{"formula": "carbon-doped oxide (SiCOH) with one CH3 for every three Si (amorphous Si30C10O55H30 model)", "case": "reaction Si-CH3 + H2S → Si-SH + CH4 of one molecule with one Si-CH3 bond, activated complex formed at one 1.84 Å bond taken as typical, where the attacked silicon bonds to 3 O and 1 C and the departing carbon to 3 H and 1 Si, making angles of 110°, 111° and 111° with the bond", "xc": "r²SCAN+rVV10", "remark": "the glass is a bond-switching model; the saddle has a second imaginary mode", "Bader charge of the attacked Si [e]": 3.12, "Bader charge of the leaving C [e]": -0.48, "Bader charge of the molecule's S [e]": -0.45, "Bader charge of the transferred H [e]": 0.07}
{"formula": "hydrogenated a-Si containing 10 atomic percent hydrogen (represented by H12Si108)", "case": "reaction Si-Si + HCl → Si-Cl + H-Si of one molecule with one Si-Si bond, at one 2.29 Å bond picked as typical, with the attacked Si bonded to 1 H and 3 Si, and the leaving Si to 4 Si at angles of 103°, 113° and 123° to the bond, with the molecule beside it, before it reacts", "xc": "r²SCAN+rVV10", "remark": "a learned potential made the glass", "Bader charge of the attacked Si [e]": 0.36, "Bader charge of the leaving Si [e]": -0.14, "Bader charge of the molecule's Cl [e]": -0.36, "Bader charge of the transferred H [e]": 0.28}
{"formula": "silicon-rich hydrogenated amorphous silicon nitride (SiN:H) with 13% H (modelled as Si52N56H16)", "case": "reaction Si-N + HBr → Si-Br + H-N of one molecule with one Si-N bond, at one 1.78 Å bond picked for a low transition state, with the attacked Si bonded to 3 N and 1 Si, and the leaving N to 3 Si at angles of 103° and 113° to the bond, before the molecule comes", "xc": "r²SCAN+rVV10", "remark": "the glass is a bond-switching model", "Bader charge of the attacked Si [e]": 2.72, "Bader charge of the leaving N [e]": -2.29}
{"formula": "amorphous SiO2 of ordinary density, built by bond switching", "case": "reaction Si-O + H2 → Si-H + H-O of one molecule with one Si-O bond, at one 1.6 Å bond picked as typical, with the attacked Si bonded to 4 O, and the leaving O to 2 Si at an angle of 147° to the bond, in the product", "xc": "r²SCAN+rVV10", "remark": "the glass is a bond-switching model", "Bader charge of the attacked Si [e]": 3.12, "Bader charge of the leaving O [e]": -1.49, "Bader charge of the molecule's attacking H [e]": -0.65, "Bader charge of the transferred H [e]": 0.67}
{"formula": "amorphous Si42C10O64 cell representing H-free SiOC with 9 at.% C", "case": "reaction Si-C + HBr → Si-Br + H-C of one molecule with one Si-C bond, at one 1.97 Å bond picked for a low product, with the attacked Si bonded to 3 O and 1 C, and the leaving C to 4 Si at angles of 100°, 110° and 111° to the bond, in the product", "xc": "r²SCAN+rVV10", "remark": "the glass is a bond-switching model", "Bader charge of the attacked Si [e]": 3.14, "Bader charge of the leaving C [e]": -2.17, "Bader charge of the molecule's Br [e]": -0.69, "Bader charge of the transferred H [e]": 0.08}
{"formula": "a-SiCN:H (21 at.% H, Si46N32C26H28)", "case": "reaction Si-H + H2 → Si-H + H2 of one molecule with one Si-H bond, at one 1.49 Å bond picked as typical, with the attacked Si bonded to 1 H, 2 N and 1 C, and the leaving H to 1 Si, with the molecule beside it, before it reacts", "xc": "r²SCAN+rVV10", "remark": "the glass is a bond-switching model", "Bader charge of the attacked Si [e]": 2.90, "Bader charge of the leaving H [e]": -0.67, "Bader charge of the molecule's attacking H [e]": 0.00, "Bader charge of the transferred H [e]": 0.00}
{"formula": "amorphous Si40O70 cell representing SiOₓ at x = 1.75", "case": "reaction Si-O + H2 → Si-H + H-O of one molecule with one Si-O bond, clean site, no molecule yet, reactive Si–O bond of 1.63 Å, one chosen for a low product, attacked Si bound to 4 O, leaving O bound to 2 Si, angle 139° to the bond", "xc": "r²SCAN+rVV10", "remark": "the glass is a bond-switching model", "Bader charge of the attacked Si [e]": 3.26, "Bader charge of the leaving O [e]": -1.63}
{"formula": "amorphous SiBCN with 8% H (modelled as Si28B24N54C8H10)", "case": "reaction Si-C + CH3OH → Si-OCH3 + H-C of one molecule with one Si-C bond, at one 1.9 Å bond picked as typical, with the attacked Si bonded to 2 N and 2 C, and the leaving C to 2 B and 2 Si at angles of 95°, 115° and 130° to the bond, in the product", "xc": "r²SCAN+rVV10", "remark": "the glass is a bond-switching model; other bonds change too; the attacked bond doesn't fully break", "Bader charge of the attacked Si [e]": 2.93, "Bader charge of the leaving C [e]": -2.01, "Bader charge of the molecule's O [e]": -1.41, "Bader charge of the transferred H [e]": -0.04}
{"formula": "vitreous Hf2Si2O5N2", "case": "reaction Si-O + NH3 → Si-NH2 + H-O of one molecule with one Si-O bond, at one 1.6 Å bond picked as typical, with the attacked Si bonded to 2 O and 2 N, and the leaving O to 1 Si and 2 Hf at angles of 94° and 154° to the bond, with the molecule beside it, before it reacts", "xc": "r²SCAN+rVV10", "remark": "a learned potential made the glass; other bonds change too", "Bader charge of the attacked Si [e]": 3.17, "Bader charge of the leaving O [e]": -1.51, "Bader charge of the molecule's N [e]": -1.27, "Bader charge of the transferred H [e]": 0.46}
{"formula": "a-SiC:H with 42 at.% H (modeled as Si40C44H60)", "case": "reaction Si-CH3 + CH3OH → Si-OCH3 + CH4 of one molecule with one Si-CH3 bond, at one 1.87 Å bond picked for a low transition state, with the attacked Si bonded to 1 H and 3 C, and the leaving C to 3 H and 1 Si at angles of 107°, 112° and 114° to the bond, before the molecule comes", "xc": "r²SCAN+rVV10", "remark": "the glass is a bond-switching model", "Bader charge of the attacked Si [e]": 2.70, "Bader charge of the leaving C [e]": -0.74}
{"formula": "vitreous La2Si2O7", "case": "reaction Si-O + HF → Si-F + H-O of one molecule with one Si-O bond, at one 1.61 Å bond picked as typical, with the attacked Si bonded to 4 O, and the leaving O to 1 Si and 3 La at angles of 94°, 96° and 145° to the bond, with the molecule beside it, before it reacts", "xc": "r²SCAN+rVV10", "remark": "a learned potential made the glass; other bonds change too", "Bader charge of the attacked Si [e]": 3.21, "Bader charge of the leaving O [e]": -1.55, "Bader charge of the molecule's F [e]": -0.81, "Bader charge of the transferred H [e]": 0.70}
{"formula": "vitreous Si4O5N2", "case": "reaction Si-N + HCl → Si-Cl + H-N of one molecule with one Si-N bond, at one 1.84 Å bond picked for a low product, with the attacked Si bonded to 3 O and 1 N, and the leaving N to 3 Si at angles of 110° and 142° to the bond, in the product", "xc": "r²SCAN+rVV10", "remark": "a learned potential made the glass", "Bader charge of the attacked Si [e]": 3.19, "Bader charge of the leaving N [e]": -1.98, "Bader charge of the molecule's Cl [e]": -0.77, "Bader charge of the transferred H [e]": 0.44}
{"formula": "amorphous SiO2 network averaging 1/6 OH group per Si atom (model stoichiometry Si36O75H6)", "case": "reaction Si-OH + H2S → Si-SH + H2O of one molecule with one Si-OH bond, at one 1.61 Å bond picked as typical, with the attacked Si bonded to 4 O, and the leaving O to 1 H and 1 Si at an angle of 117° to the bond, at the transition state", "xc": "r²SCAN+rVV10", "remark": "the glass is a bond-switching model; the highest of 2 saddles; a higher saddle may lie on the way", "Bader charge of the attacked Si [e]": 3.12, "Bader charge of the leaving O [e]": -1.29, "Bader charge of the molecule's S [e]": -0.55, "Bader charge of the transferred H [e]": 0.62}
{"formula": "vitreous MgSiO3", "case": "reaction Si-O + HBr → Si-Br + H-O of one molecule with one Si-O bond, empty site before the molecule arrives, a chosen 1.62 Å Si–O bond whose attacked Si is bonded to 4 O and whose leaving O is bonded to 1 Si and 2 Mg at 100° and 141° to it", "xc": "r²SCAN+rVV10", "remark": "a learned potential made the glass", "Bader charge of the attacked Si [e]": 3.21, "Bader charge of the leaving O [e]": -1.63}
{"formula": "amorphous Si44O66 cell representing SiOₓ at x = 1.5", "case": "reaction Si-Si + H2 → Si-H + H-Si of one molecule with one Si-Si bond, at one 2.36 Å bond picked for a low transition state and for a low product, with the attacked Si bonded to 2 O and 2 Si, and the leaving Si to 2 O and 2 Si at angles of 100°, 101° and 108° to the bond, at the transition state", "xc": "r²SCAN+rVV10", "remark": "the glass is a bond-switching model; other bonds change too; the highest of 2 saddles", "Bader charge of the attacked Si [e]": 1.82, "Bader charge of the leaving Si [e]": 1.82, "Bader charge of the molecule's attacking H [e]": -0.69, "Bader charge of the transferred H [e]": -0.46}
{"formula": "vitreous Si2N2O", "case": "reaction Si-O + H2S → Si-SH + H-O of one molecule with one Si-O bond, molecule-free structure, typical 1.64 Å bond, attacked Si 1×O + 3×N, leaving O 2×Si at 114° to the bond", "xc": "r²SCAN+rVV10", "remark": "a learned potential made the glass", "Bader charge of the attacked Si [e]": 3.15, "Bader charge of the leaving O [e]": -1.63}
{"formula": "borophosphosilicate glass (BPSG) with 3 B and 2 P atoms per 14 Si atoms (Si28B6P4O75 cell)", "case": "reaction Si-O + CH3OH → Si-OCH3 + H-O of one molecule with one Si-O bond, at one 1.66 Å bond picked for a low transition state, with the attacked Si bonded to 4 O, and the leaving O to 1 P and 1 Si at an angle of 123° to the bond, in the product", "xc": "r²SCAN+rVV10", "remark": "the glass is a bond-switching model; other bonds change too", "Bader charge of the attacked Si [e]": 3.26, "Bader charge of the leaving O [e]": -1.46, "Bader charge of the molecule's O [e]": -1.41, "Bader charge of the transferred H [e]": 0.68}
{"formula": "organosilicate glass (SiCOH) with CH2 as a quarter of its bridges (modelled as Si32C16O48H32)", "case": "reaction Si-O + CH3OH → Si-OCH3 + H-O of one molecule with one Si-O bond, at one 1.62 Å bond picked as typical, with the attacked Si bonded to 3 O and 1 C, and the leaving O to 2 Si at an angle of 133° to the bond, in the product", "xc": "r²SCAN+rVV10", "remark": "the glass is a bond-switching model", "Bader charge of the attacked Si [e]": 3.13, "Bader charge of the leaving O [e]": -1.46, "Bader charge of the molecule's O [e]": -1.40, "Bader charge of the transferred H [e]": 0.64}
{"formula": "amorphous SiOCN network in which 11% of the atoms are hydrogen (simulation cell Si40O40N18C10H14)", "case": "reaction Si-C + HCl → Si-Cl + H-C of one molecule with one Si-C bond, at one 1.98 Å bond picked for a low product, with the attacked Si bonded to 2 O, 1 N and 1 C, and the leaving C to 2 H and 2 Si at angles of 97°, 109° and 140° to the bond, at the transition state", "xc": "r²SCAN+rVV10", "remark": "the glass is a bond-switching model; other bonds change too", "Bader charge of the attacked Si [e]": 3.00, "Bader charge of the leaving C [e]": -1.17, "Bader charge of the molecule's Cl [e]": -0.55, "Bader charge of the transferred H [e]": 0.33}
{"formula": "porous organosilica glass (SiCOH) with Me/Si = 2/3 (simulation cell: Si27C18O45H54)", "case": "reaction Si-O + CH3OH → Si-OCH3 + H-O of one molecule with one Si-O bond, for one 1.61 Å bond taken as typical, leaving O linking 2 Si at 143°, attacked Si 4-fold coordinated by O, before uptake of the gas molecule", "xc": "r²SCAN+rVV10", "remark": "the glass is a bond-switching model", "Bader charge of the attacked Si [e]": 3.27, "Bader charge of the leaving O [e]": -1.64}